Computed values

r2SCAN+rVV10 gives ordered Ta<sub>0.5</sub>Nb<sub>0.5</sub>S<sub>2</sub> (Pm, No. 6) (remark: doubtful: it includes the strain energy of another functional's geometry) an alloy formation enthalpy from the R3m parent compounds TaS<sub>2</sub> and NbS<sub>2</sub> of -4.468 meV atom⁻¹.